monoclinic In6TeSSe4 (Cm), nanosheet, thickness 1 layer | PBE+D3(BJ) | mean distance to the nearest neighbour: 2.643 Å | height between the outermost atoms: 5.656 Å | lattice constant a: 4.043 Å | lattice constant b: 20.90 Å